Relaxed structures from a DFT study of SiH3Cl adsorbed on Si-terminated NbSi2(10-12) precovered with 9.1 Cl per nm²

They can include metastable forms and reference structures, such as a clean host or a free molecule. Learned potentials proposed many of the starting structures, and made any amorphous part.

A slab (Cl15H3Nb27Si61), relaxed in rev-vdW-DF2 with the first 45 atoms held:
106
Lattice="14.3393 0 0 -4.658 10.7008 0 0 0 27.5" pbc="T T F"
Si 10.837 1.617 6
Si 6.56 2.243 6.037
Si -0.275 5.184 6
Si 9.787 5.81 6.037
Si 2.952 8.751 6
Si -1.325 9.377 6.037
Si 13.782 0.504 6.487
Si 2.67 4.071 6.487
Si 5.897 7.638 6.487
Nb 8.364 0.541 6.881
Si 4.105 1.081 6.863
Nb 11.592 4.108 6.881
Si 7.332 4.648 6.863
Nb 0.479 7.674 6.881
Si 10.559 8.215 6.863
Nb 0.284 2.986 7.313
Nb 3.511 6.553 7.313
Nb 6.738 10.12 7.313
Nb 1.702 0.082 7.744
Nb 4.929 3.648 7.744
Nb 8.156 7.215 7.744
Si 9.119 3.031 7.763
Si -1.993 6.598 7.763
Si 1.234 10.165 7.763
Si 12.238 1.901 8.138
Si 1.126 5.468 8.138
Si 4.353 9.035 8.138
Si 6.803 2.023 8.588
Si 2.526 2.649 8.626
Si 10.03 5.59 8.588
Si 5.753 6.216 8.626
Si -1.082 9.157 8.588
Si 8.981 9.783 8.626
Si 9.748 0.911 9.076
Si -1.364 4.478 9.076
Si 1.863 8.045 9.076
Nb 4.331 0.947 9.47
Si 0.071 1.487 9.451
Nb 7.558 4.514 9.47
Si 3.298 5.054 9.451
Nb 10.785 8.081 9.47
Si 6.525 8.621 9.451
Nb 10.589 3.393 9.901
Nb -0.523 6.96 9.901
Nb 2.704 10.526 9.901
Nb 0.907 4.069 10.303
Nb 4.128 7.621 10.315
Si -2.79 10.577 10.321
Nb 11.999 0.502 10.354
Si 5.127 3.471 10.362
Si 8.347 6.998 10.363
Si 8.25 2.287 10.712
Si 11.452 5.853 10.674
Si 0.329 9.403 10.722
Si 2.688 2.407 11.195
Si 5.933 5.932 11.244
Si 1.711 6.665 11.173
Si 9.211 9.524 11.209
Si 12.827 3.067 11.287
Si 4.938 10.186 11.289
Si 5.725 1.372 11.599
Si 8.932 4.87 11.691
Si -2.113 8.518 11.725
Nb 0.283 1.383 11.985
Nb 3.49 4.963 11.975
Nb 6.757 8.521 11.986
Si 10.434 1.857 12.082
Si -0.641 5.401 12.069
Si 2.537 9.019 12.057
Nb 3.378 0.233 12.409
Nb 6.635 3.666 12.631
Nb 9.82 7.305 12.566
Nb 7.91 0.891 12.816
Nb 11.193 4.521 12.821
Si 1.185 4.008 12.913
Si 12.381 0.201 12.983
Si 4.107 7.415 12.97
Nb 0.199 7.968 12.989
Si 4.154 2.78 13.09
Si 7.41 6.354 13.114
Si -3.627 9.978 13.134
Si -2.114 6.767 13.353
Si 1.041 10.381 13.472
Si 9.157 3.068 13.682
Si 1.997 6.197 13.827
Si -0.166 2.461 14.23
Si 5.624 8.8 14.222
Cl 3.316 1.57 14.705
Cl 6.489 1.974 14.714
Cl 9.911 5.804 14.711
Cl 6.535 5.222 14.752
Cl 9.89 8.932 14.807
Cl 12.539 3.755 14.891
Cl 4.272 10.399 14.859
Cl 12.009 0.578 15.054
Cl -1.279 7.365 15.195
Cl 1.187 9.277 15.325
Cl 9.373 2.885 15.774
Cl 2.394 5.783 15.856
Cl 6.103 8.162 16.141
Cl 0.535 2.12 16.154
H 5.357 0.789 17.568
Cl -1.869 10.127 17.555
H 3.421 2.235 17.949
Si 4.046 0.921 18.256
H 4.198 0.739 19.723

A slab (Cl15H3Nb27Si61), relaxed in rev-vdW-DF2 with the first 45 atoms held:
106
Lattice="14.3393 0 0 -4.658 10.7008 0 0 0 27.5" pbc="T T F"
Si 10.837 1.617 6
Si 6.56 2.243 6.037
Si -0.275 5.184 6
Si 9.787 5.81 6.037
Si 2.952 8.751 6
Si -1.325 9.377 6.037
Si 13.782 0.504 6.487
Si 2.67 4.071 6.487
Si 5.897 7.638 6.487
Nb 8.364 0.541 6.881
Si 4.105 1.081 6.863
Nb 11.592 4.108 6.881
Si 7.332 4.648 6.863
Nb 0.479 7.674 6.881
Si 10.559 8.215 6.863
Nb 0.284 2.986 7.313
Nb 3.511 6.553 7.313
Nb 6.738 10.12 7.313
Nb 1.702 0.082 7.744
Nb 4.929 3.648 7.744
Nb 8.156 7.215 7.744
Si 9.119 3.031 7.763
Si -1.993 6.598 7.763
Si 1.234 10.165 7.763
Si 12.238 1.901 8.138
Si 1.126 5.468 8.138
Si 4.353 9.035 8.138
Si 6.803 2.023 8.588
Si 2.526 2.649 8.626
Si 10.03 5.59 8.588
Si 5.753 6.216 8.626
Si -1.082 9.157 8.588
Si 8.981 9.783 8.626
Si 9.748 0.911 9.076
Si -1.364 4.478 9.076
Si 1.863 8.045 9.076
Nb 4.331 0.947 9.47
Si 0.071 1.487 9.451
Nb 7.558 4.514 9.47
Si 3.298 5.054 9.451
Nb 10.785 8.081 9.47
Si 6.525 8.621 9.451
Nb 10.589 3.393 9.901
Nb -0.523 6.96 9.901
Nb 2.704 10.526 9.901
Nb 12.02 0.502 10.302
Si 8.327 7.021 10.315
Nb 4.126 7.591 10.296
Si 5.087 3.442 10.371
Nb 0.897 4.055 10.354
Si -2.801 10.619 10.351
Si 8.213 2.285 10.669
Si 11.429 5.834 10.707
Si 0.309 9.455 10.695
Si 12.838 3.089 11.239
Si 5.999 5.977 11.249
Si 1.735 6.645 11.235
Si 9.21 9.577 11.222
Si 4.974 10.227 11.219
Si 2.717 2.423 11.266
Si -2.149 8.473 11.583
Si 5.691 1.33 11.696
Si 8.937 4.967 11.746
Nb 0.269 1.369 11.988
Nb 3.573 4.949 11.96
Si -0.75 5.445 12.045
Nb 6.77 8.512 12.008
Si 10.472 1.807 12.075
Si 2.452 9.053 12.092
Nb 9.838 7.347 12.395
Nb 3.384 0.137 12.562
Nb 6.553 3.709 12.561
Nb 7.971 0.901 12.801
Nb 0.059 8.025 12.838
Si 4.415 8.117 12.848
Si 12.29 0.245 12.868
Si 1.305 4.361 12.983
Nb 11.281 4.445 12.983
Si 4.085 2.755 13.33
Si 8.967 3.174 13.306
Si 7.54 6.471 13.272
Si -3.751 9.905 13.288
Si -2.196 6.907 13.553
Si 1.195 10.237 13.715
Si 12.415 2.295 13.909
Cl 0.741 2.635 14.249
Cl 3.758 6.415 14.194
Si 1.225 6.296 14.285
Si 6.201 9.381 14.282
H 3.448 0.501 14.364
H -2.639 8.156 14.636
Si -1.438 9.294 14.596
Cl 6.722 2.155 14.676
Cl 6.538 5.25 14.736
H -0.147 8.153 14.684
Cl 9.338 0.108 14.904
Cl 9.158 7.062 14.868
Cl 9.707 3.859 15.153
Cl -1.948 5.482 15.229
Cl 9.832 10.149 15.267
Cl 3.728 3.035 15.417
Cl 1.658 9.941 15.763
Cl 12.393 1.953 15.987
Cl 6.607 8.739 16.194
Cl 1.313 5.986 16.34
Cl -1.472 9.522 16.645

A slab (Cl15H3Nb27Si61), relaxed in rev-vdW-DF2 with the first 45 atoms held:
106
Lattice="14.3393 0 0 -4.658 10.7008 0 0 0 27.5" pbc="T T F"
Si 10.837 1.617 6
Si 6.56 2.243 6.037
Si -0.275 5.184 6
Si 9.787 5.81 6.037
Si 2.952 8.751 6
Si -1.325 9.377 6.037
Si 13.782 0.504 6.487
Si 2.67 4.071 6.487
Si 5.897 7.638 6.487
Nb 8.364 0.541 6.881
Si 4.105 1.081 6.863
Nb 11.592 4.108 6.881
Si 7.332 4.648 6.863
Nb 0.479 7.674 6.881
Si 10.559 8.215 6.863
Nb 0.284 2.986 7.313
Nb 3.511 6.553 7.313
Nb 6.738 10.12 7.313
Nb 1.702 0.082 7.744
Nb 4.929 3.648 7.744
Nb 8.156 7.215 7.744
Si 9.119 3.031 7.763
Si -1.993 6.598 7.763
Si 1.234 10.165 7.763
Si 12.238 1.901 8.138
Si 1.126 5.468 8.138
Si 4.353 9.035 8.138
Si 6.803 2.023 8.588
Si 2.526 2.649 8.626
Si 10.03 5.59 8.588
Si 5.753 6.216 8.626
Si -1.082 9.157 8.588
Si 8.981 9.783 8.626
Si 9.748 0.911 9.076
Si -1.364 4.478 9.076
Si 1.863 8.045 9.076
Nb 4.331 0.947 9.47
Si 0.071 1.487 9.451
Nb 7.558 4.514 9.47
Si 3.298 5.054 9.451
Nb 10.785 8.081 9.47
Si 6.525 8.621 9.451
Nb 10.589 3.393 9.901
Nb -0.523 6.96 9.901
Nb 2.704 10.526 9.901
Nb 12.014 0.473 10.294
Nb 0.903 4.05 10.3
Nb 4.121 7.633 10.348
Si -2.779 10.559 10.322
Si 5.133 3.457 10.366
Si 8.335 7.017 10.382
Si 8.19 2.291 10.698
Si 11.441 5.853 10.691
Si 0.336 9.433 10.685
Si 1.711 6.613 11.116
Si 2.732 2.393 11.172
Si 12.846 3.124 11.205
Si 9.207 9.542 11.24
Si 5.917 5.981 11.263
Si 4.925 10.174 11.318
Si 5.701 1.336 11.654
Si 8.921 4.884 11.705
Si -2.142 8.475 11.704
Nb 0.335 1.406 11.96
Nb 3.459 4.929 11.972
Si 10.311 1.891 12.099
Si -0.645 5.393 12.088
Nb 6.809 8.587 12.058
Si 2.485 9.087 12.077
Nb 3.409 0.191 12.411
Nb 6.615 3.701 12.622
Nb 9.843 7.278 12.595
Nb 7.888 0.923 12.836
Si 12.356 1.091 12.826
Nb 11.196 4.48 12.838
Nb 0.136 7.931 12.778
Si 1.16 3.941 12.896
Si 3.74 7.293 13.041
Si 4.15 2.761 13.105
Si 7.402 6.379 13.128
Si -3.57 9.973 13.105
Si -2.086 6.735 13.395
Si 9.069 3.131 13.703
Si 1.047 10.213 13.664
Si 1.751 6.083 13.824
Si 5.237 8.545 14.225
Cl 7.434 10.146 14.195
Si -0.129 2.377 14.251
Cl 3.301 1.54 14.707
Cl 6.486 2.098 14.683
Cl 6.486 5.251 14.743
Cl 9.876 5.763 14.73
Cl 10.162 8.899 14.846
Cl 12.537 3.618 14.94
Cl 4.326 10.433 14.853
Cl -1.111 7.481 15.133
Cl 1.214 9.817 15.733
Cl 9.379 2.859 15.779
Cl 2.075 5.687 15.868
Cl 0.368 1.721 16.142
Cl 5.777 8.01 16.171
H 5.211 1.479 17.721
H 3.064 2.645 17.831
Cl -1.78 10.447 17.897
Si 3.869 1.511 18.359
H 3.985 1.593 19.838

A slab (Cl15H3Nb27Si61), relaxed in rev-vdW-DF2 with the first 45 atoms held:
106
Lattice="14.3393 0 0 -4.658 10.7008 0 0 0 27.5" pbc="T T F"
Si 10.837 1.617 6
Si 6.56 2.243 6.037
Si -0.275 5.184 6
Si 9.787 5.81 6.037
Si 2.952 8.751 6
Si -1.325 9.377 6.037
Si 13.782 0.504 6.487
Si 2.67 4.071 6.487
Si 5.897 7.638 6.487
Nb 8.364 0.541 6.881
Si 4.105 1.081 6.863
Nb 11.592 4.108 6.881
Si 7.332 4.648 6.863
Nb 0.479 7.674 6.881
Si 10.559 8.215 6.863
Nb 0.284 2.986 7.313
Nb 3.511 6.553 7.313
Nb 6.738 10.12 7.313
Nb 1.702 0.082 7.744
Nb 4.929 3.648 7.744
Nb 8.156 7.215 7.744
Si 9.119 3.031 7.763
Si -1.993 6.598 7.763
Si 1.234 10.165 7.763
Si 12.238 1.901 8.138
Si 1.126 5.468 8.138
Si 4.353 9.035 8.138
Si 6.803 2.023 8.588
Si 2.526 2.649 8.626
Si 10.03 5.59 8.588
Si 5.753 6.216 8.626
Si -1.082 9.157 8.588
Si 8.981 9.783 8.626
Si 9.748 0.911 9.076
Si -1.364 4.478 9.076
Si 1.863 8.045 9.076
Nb 4.331 0.947 9.47
Si 0.071 1.487 9.451
Nb 7.558 4.514 9.47
Si 3.298 5.054 9.451
Nb 10.785 8.081 9.47
Si 6.525 8.621 9.451
Nb 10.589 3.393 9.901
Nb -0.523 6.96 9.901
Nb 2.704 10.526 9.901
Nb 12.02 0.492 10.296
Nb 0.903 4.067 10.348
Si 8.323 7.007 10.314
Nb 4.124 7.588 10.282
Si -2.8 10.605 10.348
Si 5.084 3.445 10.378
Si 8.206 2.286 10.682
Si 11.422 5.876 10.669
Si 0.313 9.45 10.7
Si 12.86 3.055 11.18
Si 1.736 6.662 11.243
Si 9.213 9.574 11.238
Si 4.967 10.235 11.231
Si 2.694 2.433 11.308
Si 6.001 5.979 11.255
Si -2.16 8.425 11.625
Si 5.682 1.324 11.698
Si 8.899 4.937 11.739
Nb 0.277 1.348 11.976
Nb 3.567 4.971 11.973
Si -0.771 5.375 12.044
Nb 6.778 8.525 11.993
Si 10.455 1.826 12.091
Si 2.492 9.032 12.121
Nb 9.824 7.318 12.396
Nb 3.39 0.107 12.554
Nb 6.555 3.691 12.582
Nb 7.954 0.916 12.825
Nb 11.219 4.416 12.783
Si 4.459 8.022 12.833
Si 12.257 0.367 12.892
Nb 0.054 8.025 12.861
Si 1.315 4.684 13.123
Si 4.088 2.759 13.327
Si 7.53 6.481 13.271
Si -3.746 9.903 13.312
Si 8.991 3.176 13.368
Si -2.17 6.778 13.52
Si 1.197 10.21 13.726
Si 12.606 2.495 13.936
Cl 3.879 6.41 14.129
Cl 0.641 2.642 14.204
Si 6.257 9.463 14.26
H 3.555 0.388 14.37
Si -1.509 9.218 14.572
Cl 6.666 2.147 14.699
H -2.641 7.981 14.65
H -0.064 8.134 14.71
Cl 6.623 5.227 14.759
Si 0.664 6.296 14.761
Cl 9.283 0.055 14.901
Cl 9.174 7.118 14.866
Cl 9.911 3.999 15.102
Cl 9.827 10.179 15.276
Cl 3.629 2.99 15.394
Cl -1.175 5.684 15.757
Cl 1.604 9.97 15.786
Cl 12.388 1.995 15.977
Cl 6.692 8.849 16.178
Cl 1.805 6.377 16.502
Cl -1.53 9.439 16.624

A slab (Cl15H3Nb27Si61), relaxed in rev-vdW-DF2 with the first 45 atoms held:
106
Lattice="14.3393 0 0 -4.658 10.7008 0 0 0 27.5" pbc="T T F"
Si 10.837 1.617 6
Si 6.56 2.243 6.037
Si -0.275 5.184 6
Si 9.787 5.81 6.037
Si 2.952 8.751 6
Si -1.325 9.377 6.037
Si 13.782 0.504 6.487
Si 2.67 4.071 6.487
Si 5.897 7.638 6.487
Nb 8.364 0.541 6.881
Si 4.105 1.081 6.863
Nb 11.592 4.108 6.881
Si 7.332 4.648 6.863
Nb 0.479 7.674 6.881
Si 10.559 8.215 6.863
Nb 0.284 2.986 7.313
Nb 3.511 6.553 7.313
Nb 6.738 10.12 7.313
Nb 1.702 0.082 7.744
Nb 4.929 3.648 7.744
Nb 8.156 7.215 7.744
Si 9.119 3.031 7.763
Si -1.993 6.598 7.763
Si 1.234 10.165 7.763
Si 12.238 1.901 8.138
Si 1.126 5.468 8.138
Si 4.353 9.035 8.138
Si 6.803 2.023 8.588
Si 2.526 2.649 8.626
Si 10.03 5.59 8.588
Si 5.754 6.216 8.626
Si -1.082 9.157 8.588
Si 8.981 9.783 8.626
Si 9.748 0.911 9.076
Si -1.364 4.478 9.076
Si 1.863 8.045 9.076
Nb 4.331 0.947 9.47
Si 0.071 1.487 9.451
Nb 7.558 4.514 9.47
Si 3.298 5.054 9.451
Nb 10.785 8.081 9.47
Si 6.526 8.621 9.451
Nb 10.59 3.393 9.901
Nb -0.523 6.96 9.901
Nb 2.704 10.526 9.901
Nb 12.005 0.491 10.28
Nb 0.888 4.079 10.303
Si 8.328 7.002 10.321
Nb 4.13 7.595 10.288
Si -2.779 10.592 10.343
Si 5.094 3.449 10.367
Si 8.223 2.281 10.68
Si 11.412 5.846 10.722
Si 0.313 9.422 10.697
Si 12.868 3.13 11.233
Si 5.99 5.97 11.226
Si 1.721 6.653 11.21
Si 9.197 9.552 11.2
Si 4.951 10.218 11.225
Si 2.61 2.456 11.316
Si 5.713 1.324 11.683
Si 9 4.935 11.711
Si -2.151 8.495 11.662
Nb 0.227 1.36 12.049
Nb 3.552 5.003 11.99
Si -0.784 5.456 12.017
Nb 6.766 8.52 11.974
Si 10.487 1.827 12.084
Si 2.472 9.029 12.116
Nb 3.401 0.188 12.435
Nb 9.833 7.37 12.422
Nb 6.599 3.723 12.561
Si 12.264 0.233 12.814
Nb 7.952 0.894 12.815
Nb 0.035 7.962 12.835
Si 4.436 7.989 12.838
Nb 11.242 4.401 13.005
Si 4.184 2.765 13.082
Si 7.537 6.393 13.116
Si -3.671 9.907 13.137
Si 1.26 5.027 13.184
Si 8.974 3.149 13.333
Si -2.235 6.847 13.618
Si 1.115 10.199 13.669
Si 12.599 2.29 13.888
Si 0.735 2.95 14.034
Cl 4.017 6.35 14.163
Si 6.182 9.337 14.248
Cl 3.494 1.472 14.739
Cl 6.724 2.199 14.717
Cl 9.678 8.758 14.717
Cl 6.832 5.337 14.825
Cl 1.066 6.591 14.802
Cl 4.607 10.683 14.91
Cl -1.484 8.437 14.991
Cl 9.741 3.842 15.172
Cl -1.925 5.32 15.226
Cl 1.36 9.96 15.762
Cl 12.335 1.628 15.896
Cl 0.968 3.077 16.107
Cl 6.657 8.653 16.138
Cl -3.148 10.325 17.523
H 3.889 1.278 17.776
Si 2.774 0.822 18.647
H 1.993 1.98 19.153
H 3.294 0.006 19.776

A slab (Cl14Nb27Si60), relaxed in rev-vdW-DF2 with the first 45 atoms held:
101
Lattice="14.3393 0 0 -4.658 10.7008 0 0 0 27.5" pbc="T T F"
Si 10.837 1.617 6
Si 6.56 2.243 6.037
Si -0.275 5.184 6
Si 9.787 5.81 6.037
Si 2.952 8.751 6
Si -1.325 9.377 6.037
Si 13.782 0.504 6.487
Si 2.67 4.071 6.487
Si 5.897 7.638 6.487
Nb 8.364 0.541 6.881
Si 4.105 1.081 6.863
Nb 11.592 4.108 6.881
Si 7.332 4.648 6.863
Nb 0.479 7.674 6.881
Si 10.559 8.215 6.863
Nb 0.284 2.986 7.313
Nb 3.511 6.553 7.313
Nb 6.738 10.12 7.313
Nb 1.702 0.082 7.744
Nb 4.929 3.648 7.744
Nb 8.156 7.215 7.744
Si 9.119 3.031 7.763
Si -1.993 6.598 7.763
Si 1.234 10.165 7.763
Si 12.238 1.901 8.138
Si 1.126 5.468 8.138
Si 4.353 9.035 8.138
Si 6.803 2.023 8.588
Si 2.526 2.649 8.626
Si 10.03 5.59 8.588
Si 5.753 6.216 8.626
Si -1.082 9.157 8.588
Si 8.981 9.783 8.626
Si 9.748 0.911 9.076
Si -1.364 4.478 9.076
Si 1.863 8.045 9.076
Nb 4.331 0.947 9.47
Si 0.071 1.487 9.451
Nb 7.558 4.514 9.47
Si 3.298 5.054 9.451
Nb 10.785 8.081 9.47
Si 6.525 8.621 9.451
Nb 10.589 3.393 9.901
Nb -0.523 6.96 9.901
Nb 2.704 10.526 9.901
Nb 0.907 4.07 10.303
Nb 4.128 7.622 10.315
Si -2.79 10.577 10.32
Nb 11.999 0.503 10.353
Si 5.127 3.47 10.362
Si 8.347 6.998 10.362
Si 8.25 2.287 10.712
Si 11.453 5.853 10.674
Si 0.329 9.403 10.721
Si 2.688 2.408 11.197
Si 5.933 5.932 11.244
Si 1.712 6.665 11.172
Si 9.209 9.524 11.208
Si 12.827 3.068 11.287
Si 4.938 10.187 11.288
Si 5.725 1.371 11.6
Si 8.932 4.87 11.691
Si -2.113 8.518 11.723
Nb 0.283 1.383 11.984
Nb 3.491 4.962 11.977
Nb 6.757 8.521 11.986
Si 10.434 1.857 12.081
Si -0.64 5.402 12.07
Si 2.535 9.018 12.059
Nb 3.377 0.232 12.409
Nb 6.635 3.665 12.631
Nb 9.819 7.305 12.565
Nb 7.91 0.891 12.815
Nb 11.194 4.521 12.823
Si 1.187 4.011 12.916
Si 12.381 0.205 12.981
Si 4.112 7.415 12.967
Nb 0.197 7.969 12.983
Si 4.152 2.777 13.095
Si 7.411 6.355 13.114
Si -3.628 9.977 13.129
Si -2.116 6.769 13.353
Si 1.041 10.381 13.474
Si 9.159 3.067 13.682
Si 2.001 6.207 13.826
Si -0.16 2.458 14.23
Si 5.627 8.803 14.222
Cl 3.326 1.562 14.714
Cl 6.493 1.98 14.709
Cl 9.912 5.804 14.712
Cl 6.537 5.224 14.751
Cl 9.886 8.935 14.805
Cl 12.545 3.753 14.892
Cl 4.268 10.395 14.858
Cl 12.001 0.578 15.051
Cl -1.281 7.373 15.197
Cl 1.168 9.313 15.345
Cl 9.377 2.883 15.771
Cl 2.393 5.796 15.855
Cl 6.103 8.162 16.139
Cl 0.537 2.104 16.154
